intermetallic Pd₂Au₅Ag₂, film with its surfaces parallel to the (001) planes, approximately 8 Å thick, indexed in the unit cell of the ordered structure / optPBE-vdW (remark: doubtful) / density of states N(E) averaged over approximately EF ± 0.2 eV 0.255 states/eV per atom
intermetallic MgPd₂Cu, film with its surfaces parallel to the (110) planes, ≈11-Å-thick layer / DFT (PBEsol) / density of states N(E) averaged over approximately EF ± 0.2 eV 0.267 states/eV per atom
intermetallic SrZn₂In(112̄0) surface (R3m), film thickness 6.6 Å / r2SCAN+SOC (remark: doubtful) / density of states N(E) averaged over approximately EF ± 0.2 eV 0.501 states/eV per atom
copper gallium telluride (CuGa₂Te₄), film with its surfaces parallel to the (101) planes, ~10 Å thick, indexed on the ordered crystal's axes, outermost Te replaced by S / hybrid DFT (HSE06) / density of states N(E) averaged over approximately EF ± 0.2 eV 0.420 states/eV per atom